DFT results

Calculations on the reaction Rh(MeCp)(chd)* → Rh(cyclo[CH2CHCHCHCHCH])(MeCp)* + H* on Rh(111) precovered with 7.6 CO per nm² (1.57 nm² cell, chd: 1,3-cyclohexadiene) with rev-vdW-DF2 (remark: the barrier may be too high, as the path starts above the reactants' lowest state) yield a C-H distance in the transition state (breaking bond) of 1.58 Å, a magnitude of the transition state's imaginary frequency (rigid slab) of 563 cm-1, a net Bader charge on the adsorbate in the transition state of 0.84 e and a zero-point correction to the forward barrier of -0.10 eV.
Calculations on the reaction Ti(N(CH3)2)3(Cp)* → Ti(CH3NCH2)(N(CH3)2)2(Cp)* + H* on Si-terminated C54-TiSi2(111) precovered with 2.8 (Cp) per nm² (A = 1.82 nm²) with rev-vdW-DF2 yield a C-H distance in the transition state (breaking bond) of 1.71 Å, a magnitude of the transition state's imaginary frequency (rigid slab) of 643 cm-1, a net Bader charge on the adsorbate in the transition state of 0.18 e and a zero-point correction to the forward barrier of -0.13 eV.
Calculations on the reaction cyclo[C(O)CCH2CHCCCH2CH2]* + O* → cyclo[C(O)CCHCHCCCH2CH2]* + OH* on Ir(100) with rev-vdW-DF2 yield a C-H distance in the transition state (breaking bond) of 1.41 Å, a H-O distance in the transition state (forming bond) of 1.17 Å, a magnitude of the transition state's imaginary frequency (rigid slab) of 1185 cm-1, a net Bader charge on the adsorbate in the transition state of -1.43 e and a zero-point correction to the forward barrier of -0.15 eV.